Computed values

r2SCAN meta-GGA run on α-quartz silica, C(Si)–N(O) complex, charge 0, C1 symmetry, local vibrational mode: the highest of 4, in a phonon gap (remark: its lab check passed, but had no case like this) finished: change in harmonic wavenumber when the defect's carbon-12 atom is replaced by carbon-13 = -17.3 1/cm, harmonic wavenumber shift Δν for ¹⁸O-for-¹⁶O substitution at one oxygen atom 1.40 Å from the defect's carbon = -5.4 1/cm